{"formula": "an isolated pair of neutral C and Nb atoms", "case": "lowest electronic state found, relative to the separate atoms", "xc": "scalar-relativistic Hartree-Fock", "remark": "not checked against measurements", "potential energy of interaction with the atoms 1.5 Å apart [eV]": 0.069}
{"formula": "bare W(110) following oxygen adsorption, 10.6 × 10¹⁴ cm⁻² O added", "case": "reaction O(g) → O(surface), 0.85 nm² cell", "xc": "rev-vdW-DF2//r²SCAN+rVV10", "remark": "r2SCAN+rVV10 missed its lab check", "average reaction energy from zero to this coverage [eV]": -7.29}
{"formula": "solid Si2I6", "case": "molecular crystal, space group Pnma, 4 formula units per primitive cell", "xc": "rev-vdW-DF2", "mass density [g/cm^3]": 4.146, "shortest lattice parameter [angstrom]": 7.802, "lattice constant along the cell axis of intermediate length [angstrom]": 12.375, "max(a, b, c) [angstrom]": 13.567, "lowest optical phonon frequency at Γ [cm⁻¹]": 19}
{"formula": "H interstitial near the SiO2–Si(111) interface", "case": "0.1 Å into the amorphous SiO2 from interface 2, bonded to 2 Si at charge +1, bonded to 1 Si at charge -1", "xc": "HSE06", "remark": "one site in one model; this method missed its lab check", "isotropic Si-29 hyperfine coupling constant of the atom with the largest spin density, charge state 0 [MHz]": -244.1}
{"formula": "fluorite-type Ga2Au", "xc": "RPBE + Boltzmann transport", "remark": "the same calculation in r2SCAN missed its lab check", "resistivity due to electron-phonon scattering at 295 K [μΩ cm]": 11.8, "resistivity due to electron-phonon scattering at 373 K [μΩ cm]": 15.0, "resistivity due to electron-phonon scattering at 673 K [μΩ cm]": 27.3}
{"formula": "gaseous SiBrI3", "case": "name: bromotriiodosilane", "xc": "binary-encounter-Bethe (BEB) theory on Hartree-Fock orbitals with an ωB97M-V threshold", "remark": "not checked against measurements", "⟨σ_ion v⟩ for Maxwellian electrons at kT_e = 2 eV [m³/s]": 8.6e-16, "⟨σ_ion v⟩ for Maxwellian electrons at kT_e = 3 eV [m³/s]": 6.8e-15, "⟨σ_ion v⟩ for Maxwellian electrons at kT_e = 5 eV [m³/s]": 4e-14, "⟨σ_ion v⟩ for Maxwellian electrons at kT_e = 10 eV [m³/s]": 1.8e-13}
{"formula": "CoCl2(10-14)", "case": "reaction Co(hfac)* + Cl* → Co vacancy + CoCl(hfac)(g) at a top Co atom (originally bonded to 5 Cl), 1.49 nm² cell", "xc": "ωB97M-V//r²SCAN+rVV10", "remark": "not checked against measurements", "energy required for desorption of the etch product [eV]": 2.50}
{"formula": "AlN", "case": "aluminum-on-nitrogen antisite (AlN), charge +1, spin 3/2, about C3v symmetry, nucleus: Al with 4 N at 1.87 to 1.90 Å, 4.91 Å from the atom with the most spin, mean of 6 alike", "xc": "r²SCAN on HSE06 geometries", "remark": "the isotropic part lacks core polarization", "a_iso(²⁷Al) [MHz]": 4.61, "b(²⁷Al) = (A_∥ − A_iso)/2 [MHz]": 0.58}
{"formula": "the aqueous oxidation of the Ge-Si bond of GeH2(SiH3)-SiH3 (a cluster model of SiGe) by peracetic acid with HF", "case": "3 further explicit waters, etchant at 1 mol/L, its parts already together, one-step oxidation", "xc": "LC-ωPBE-D3(BJ)/SMD//B3LYP-D4", "remark": "this method missed its lab check; ωB97M-V's barriers for Ge and SiGe are far above those from measured etch rates", "free energy of activation ΔG_act (25 °C, max. rise from reactants or any prior minimum) [kJ mol⁻¹]": 128.9, "log₁₀(k_TST/s⁻¹) per bond (25 °C, [preassociated etchant] = 1 M)": -9.8}
{"formula": "methylated amorphous SiO2 (a model of SiOCH), with 2.8 Si-CH3 and 1.4 OH per nm²", "case": "reaction MeSH → SMe* + H* (by S-H scission, opening one of the surface's Si-O bonds; MeSH = methanethiol), 1.45 nm² cell, gas at 10 Pa", "xc": "transition-state theory on HSE06-D3(BJ)//r²SCAN+rVV10", "remark": "r2SCAN+rVV10 missed its lab check on sticking probabilities; one patch of a glass that a learned potential made; the slab may have a lower form", "activation energy for reaction out of the adsorbed state from the Arrhenius equation at 250 °C [eV]": 1.38, "log10 of the surface reaction rate constant relative to the adsorbed state, k in s⁻¹, T = 250 °C": -1.9, "common logarithm of the rate coefficient for the reverse process (per second) at 250 °C": 2.8, "log10 of the one-way (forward) rate per site in s⁻¹ at 250 °C, with no reverse reaction": -7.9}
{"formula": "amorphous InGaZnO4", "case": "O atom (bonded to 2 In and 1 Ga; 2.89 Å from the defect) at interstitial H (charge -1; as a hydroxyl; nearest metals Ga at 2.3 Å, Ga at 2.5 Å, Zn at 2.8 Å, In at 2.9 Å and In at 3.0 Å)", "xc": "LAK on r²SCAN geometries", "remark": "such values missed their lab check; a learned potential made the glass; it may ionize in a larger cell; metals trap two of the electrons, and in HSE06 such forms are almost never as stable as charge +1; includes a lasting rearrangement of the glass", "¹⁷O NMR quadrupolar coupling parameter C_Q [MHz]": -5.00}
{"formula": "gas-phase reaction Ir(iPr-amd)(CO)2 + NH3 → Ir(NH2)(CO)2 + HiPr-amd", "case": "iPr-amd: N,N'-diisopropylacetamidinato", "xc": "ωB97M(2)//PBE0-D3(BJ)", "remark": "not checked against measurements", "ΔH(298 K) of reaction [kJ mol⁻¹]": 146.8}
{"formula": "the reaction CNH2* → CNH* + H* on Cu(111)", "xc": "harmonic transition-state theory on optB88-vdW//rev-vdW-DF2", "remark": "the same calculation in rev-vdW-DF2 missed its lab check on barriers", "log10 of the forward rate constant in s⁻¹ at 200 °C": -1.1, "log10 of the forward rate constant in s⁻¹ at 300 °C": 1.3, "log10 of the forward rate constant in s⁻¹ at 400 °C": 3.1, "common logarithm of the rate constant of the back reaction in s⁻¹ per site, at 300 °C and unit coverages": -0.3}
{"formula": "HfO2(-111) (monoclinic, hydroxylated, terminal OH 2.3/nm², bridging OH 2.3/nm²)", "case": "band of the O-H stretch of weakly hydrogen-bonded OH bonded to Hf (one mode per cell) at the reacting site before the step (O)2HfCl2* + H2O → (O)2HfCl(OH)* + HCl (earlier: HfCl4 binds at O-H and loses Cl as HCl, then the grafted group loses Cl as HCl to another O-H), 1.3 nm² cell", "xc": "r²SCAN+rVV10", "remark": "such values missed their lab check in r2SCAN+rVV10; rough for a hydrogen-bonded group", "anharmonic wavenumber estimated from a Morse potential [cm⁻¹]": 3544}
{"formula": "wurtzite GaN with Ca on 12.5% of the cation sites and Sn on 12.5% of the cation sites", "case": "stress-free, one quasi-random Ga36Ca6Sn6N48 cell, single domain", "xc": "HSE06", "remark": "the same calculation in r2SCAN+rVV10 missed its lab check", "d33 [pm/V]": 5.2, "d31 [pm/V]": -2.3, "d15 [pm/V]": -3.8, "effective piezoelectric coefficient d33,f of a clamped film along c [pm/V]": 3.55}
{"formula": "gas-phase dissociative electron attachment e⁻ + MoCp2(OH) → MoCp(OH) + Cp⁻", "xc": "B2GP-PLYP-D3(BJ)//ωB97X-D3(BJ)", "remark": "not checked against measurements", "thermodynamic threshold energy at 0 K [eV]": 1.57}
{"formula": "4H-polytype SiC(000-1) otherwise covered by H", "case": "reaction PH2* → PH* + H* (decomposition of an adsorbed fragment; the group's H moves to a surface C atom that is two bonds from its site) at two neighbouring top atoms (C-PH2 and bare C), 0.98 nm² cell", "xc": "transition-state theory on HSE06-D3(BJ)//r²SCAN+rVV10 with a CCSD(T) cluster correction", "remark": "r2SCAN+rVV10 missed its lab check on barriers", "log10[k(1100 °C)/s⁻¹]": 10.7, "log10[k(1350 °C)/s⁻¹]": 11.0, "log10[k(1600 °C)/s⁻¹]": 11.3}
{"formula": "free pair of neutral vanadium and iron atoms", "case": "lowest electronic state found, classical scattering by the repulsive part of the potential, by centre-of-mass energy", "xc": "scalar-relativistic CCSD(T)", "remark": "not checked against measurements; less sure, as one determinant describes the pair poorly", "MTCS at 100 eV [Å²]": 2.79, "MTCS at 300 eV [Å²]": 1.77, "MTCS at 1000 eV [Å²]": 0.990, "MTCS at 3000 eV [Å²]": 0.510}
{"formula": "Si32P4O74 model of phosphosilicate glass with one phosphorus atom per eight silicon atoms", "case": "one NO molecule, at one cell's lowest site, centred 2.89 Å from the nearest atom of the undisturbed glass, closest contact N to O 2.70 Å, at rest", "xc": "r²SCAN+rVV10", "remark": "the glass is a bond-switching model; the search can miss sites where the gas takes an electron or reacts", "net Bader charge on the molecule [e]": -0.03, "ratio of the molecule's spin magnetic moment to its gas-phase value": 0.97, "bond length of the molecule [angstrom]": 1.167, "max. atomic displ. (host atoms) [angstrom]": 0.09, "deformation energy of the glass [eV]": 0.02}
{"formula": "Ag(111) with adsorbed HfCl4 and no other surface species or termination layer", "case": "coverage 0.87 per nm², intact", "xc": "r²SCAN+rVV10", "q_ads (Bader, net) [e]": -0.25, "Δφ upon adsorption [eV]": 0.59}
{"formula": "monoclinic Ga2O3", "case": "oxygen monovacancy neighboring magnesium replacing gallium (VO–MgGa), charge 0, spin 1/2, on the O site with 3 Ga at a mean 1.91 Å and the Ga site with 6 O at a mean 2.00 Å, about C1 symmetry, nucleus: O with 4 Ga at 1.87 to 2.07 Å, 1.87 Å from the atom with the most spin", "xc": "PBEsol on HSE06 geometries", "remark": "this charge is never the stable one", "isotropic ¹⁷O HFCC [MHz]": -35.5, "axial component of the ¹⁷O hyperfine tensor, (A∥ − A_iso)/2 [MHz]": -6.17, "nuclear quadrupole coupling constant of ¹⁷O [MHz]": -2.67, "N↑ − N↓ in the atom's Voronoi cell [electrons]": 0.041}
{"formula": "polar orthorhombic (Pca21) Hf0.5Zr0.5O2 with Gd on 6.25% of the cation sites and compensating vacancies on 1.56% of the O sites", "case": "(111) film at +1% biaxial strain, one quasi-random Hf15Zr15Gd2O63 cell, uniform polarization reversal with oxygen crossing the cation planes, through Pbcm", "xc": "r²SCAN+rVV10", "remark": "4f levels left out", "transition-state cell volume normalized per cation site [Å^3]": 33.81, "calculated energy band gap (at the transition state) [eV]": 3.9}
{"formula": "WB4", "sg": "P63/mmc, No. 194", "xc": "optB88-vdW//rev-vdW-DF2", "remark": "not checked against measurements", "heat of formation at 298 K from harmonic phonons [eV/atom]": -0.221}
{"formula": "clean (0001) face of Al2O3 in the alpha phase", "case": "intact adsorbed NH3, coverage 0.73 per nm²", "xc": "r²SCAN on r²SCAN+rVV10 geometries", "adsorbate-induced VL shift vs. the surface before adsorption [eV]": -0.81}